| Compound | Case | Method | Remark | Energy with respect to 0.5 SrTiO3 + 0.5 CaZrO3 in their perovskite phases [meV per formula unit] |
|---|---|---|---|---|
| perovskite SrTiO3/CaZrO3 (111) superlattice | 1/1 cation-layer stacking, stress-free | r²SCAN+rVV10 | not checked against measurements | 135.2 |